First-principles data

At the PBEsol ΔSCF on r2SCAN+rVV10 geometries level, a surface Ti atom (bonded to 5 N, and to F of the adsorbate; 0.1 Å below the adsorbate-free surface's top heavy atom; one of 2 alike) beside intact adsorbed SiF2 on pristine TiN(100) (coverage 0.86 per nm²) (remark: its lab check passed, but had no case like this; its calibration, in a metal, may not carry over) shows a Ti 2p3/2 BE (vs. EF, one-point calibration to experiment) of 454.88 eV.